Calculated properties

[DFT-PBE] Ti2OS2 (P-6m2): electronic DOS in a window of about ±0.2 eV centered on the Fermi energy = 0.940 states/eV per atom
[DFT-PBE] WTiC (112̄0) surface (P3m1), 4.5 Å film: electronic DOS in a window of about ±0.2 eV centered on the Fermi energy = 0.780 states/eV per atom
[DFT-PBEsol] BaCu2As2, (101) film, about 8 Å thick (on the ordered crystal's own axes), with Bi for the outermost As: electronic DOS in a window of about ±0.2 eV centered on the Fermi energy = 0.519 states/eV per atom
[DFT (LDA)] SbVSe₄ (P2/m), sheet, 1 layer: electronic DOS in a window of about ±0.2 eV centered on the Fermi energy = 0.464 states/eV per atom, largest local spin magnetic moment μ_spin = 0.000 Bohr magnetons
[DFT-PBEsol] TiVSi4 (Amm2), (010) surface, 3.5 Å film: electronic DOS in a window of about ±0.2 eV centered on the Fermi energy = 1.218 states/eV per atom
[RPBE] Ta2NbN3, (10-10) film, about 14 Å thick (on the ordered crystal's own axes): electronic DOS in a window of about ±0.2 eV centered on the Fermi energy = 0.393 states/eV per atom
[DFT-r2SCAN] hcp Al (P63/mmc), (10-10) surface, 7.4 Å film (remark: doubtful): electronic DOS in a window of about ±0.2 eV centered on the Fermi energy = 0.410 states/eV per atom
[DFT (LDA)] Al₅In₂ (C2/m): electronic DOS in a window of about ±0.2 eV centered on the Fermi energy = 0.396 states/eV per atom
[optB88-vdW] 1T-titanium diselenide (P3̄m1), sheet, 4 layers: electronic DOS in a window of about ±0.2 eV centered on the Fermi energy = 0.258 states/eV per atom
[DFT-PBEsol] S phase (Al₂CuMg), (010)-oriented surface, 9.2 Å film (remark: doubtful): electronic DOS in a window of about ±0.2 eV centered on the Fermi energy = 0.409 states/eV per atom
[DFT-PBEsol] ordered PtGe₀.₅Si₀.₅ (P4mm): electronic DOS in a window of about ±0.2 eV centered on the Fermi energy = 0.160 states/eV per atom, mean Fermi velocity ⟨vF⟩ = 7.896 10⁵ m/s, G_Hill = 69.66 GPa, Young's modulus (Voigt–Reuss–Hill average) = 185.4 GPa, stiffness matrix element C11 = 218.7 GPa, stiffness matrix element C12 = 158.7 GPa
[DFT (LDA)] monteponite (cadmium(II) oxide), (001)-oriented surface, 4.7 Å film (remark: doubtful): electronic DOS in a window of about ±0.2 eV centered on the Fermi energy = 0.075 states/eV per atom